HSE06@PBE gives a two-dimensional structure of InS a calculated direct band gap of 2.648 eV.
MS-B86bl predicts that CoNi12Ag3 (P4/mmm, No. 123) (remark: doubtful: it includes the strain energy of another functional's geometry) has an E_form of 0.2 eV atom⁻¹.
SevenNet-0 (machine-learned potential) gives Pb3AsO4F3 (P1, No. 1) (remark: without LO-TO splitting) a highest Γ-point phonon frequency of 780 cm⁻¹.
RPA@r²SCAN predicts that Ba2N (R-3m) has an E_form of -0.5 eV atom⁻¹.
DFT (PBEsol) gives Mo3Co3Ag (R3m, No. 160) (at 8 GPa) a lattice parameter a of 2.646 Å, a unit cell dimension c of 45.06 Å, a theoretical density of 10.44 g cm⁻³, an average nearest-neighbor distance of 2.544 Å and a mean bond length between the Ag site and its 12 nearest neighbours of 2.663 Å.
r2SCAN meta-GGA gives Ti3SiO (Cmcm, No. 63) a calculated electronic band gap of 0.0 eV.
r2SCAN meta-GGA gives Nb3Mn5Co3Zn (P3m1, No. 156) (remark: doubtful) a density of states within about 0.4 eV of the Fermi energy of 0.984 states/eV per atom, a spin polarization around the Fermi energy of -4.59 %, a Hill shear modulus of 56.82 GPa, a Young's modulus (Voigt–Reuss–Hill average) of 147.0 GPa, a second-order elastic constant C11 of 208.6 GPa and a second-order elastic constant C12 of 73.61 GPa.
SevenNet-0+D3(BJ) (machine-learned potential) gives In3Al2Sb3As2 (Cm, No. 8) an average volume per atom of 30 Å^3/atom.
LDA+SOC gives Ba2TiSnS6 (P4mm, No. 99) (-2.4% biaxial strain in the (001) plane) a density of states within about 0.2 eV of the Fermi energy of 0.294 states/eV per atom.
DFT (PBEsol) gives BaBi2 (Cmcm, No. 63) an E_form of -0.7 eV atom⁻¹.
DSH gives Cd2HfTiO6 (R3, No. 146) a calculated electronic band gap of 5.4 eV.
GLLB-SC predicts that CsCoC4O4 (I-4, No. 82) (-1.5% biaxial strain in the (001) plane, other dimensions held) has a calculated direct band gap of 5.841 eV.
DFT (PBEsol) gives Rb3TcO4 (I-42m, No. 121) (+1% uniaxial strain along [100]) a calculated direct band gap of 1.290 eV.
DFT-LDA gives Ge2ZnO2Cl2 (C2/m, No. 12) a hole effective mass (harmonic mean over directions) of 1.789 m0.
vdW-DF-C09 predicts that La2Rh (R-3m, No. 166) (remark: doubtful: it includes the strain energy of another functional's geometry) has an E_form of -0.5 eV atom⁻¹.
HSE06+D3 predicts that AsF3 (Ama2) has a calculated electronic band gap of 6.8 eV.